First-principles data

| formula | symmetry | functional | binding energy of the lowest direct exciton [eV] |
|---|---|---|---|
| C₄Cl₄S₃ | P1̄, #2 | G0W0+BSE | 2.070 |